Q: What does r2SCAN+rVV10 give for the (0001) face of trigonal Ca$_3$OBr$_6$ (#147)?
A: The ionisation energy I at the semilocal level is 7.92 eV and the depth of the conduction band minimum below the vacuum level in semilocal DFT is 4.44 eV.